First-principles data

At the mBEEF level, GeSiC [P3m1, trigonal] (-3% uniaxial strain along [0001]) shows a density of states N(E) averaged over approximately EF ± 0.2 eV of 0.160 states/eV per atom.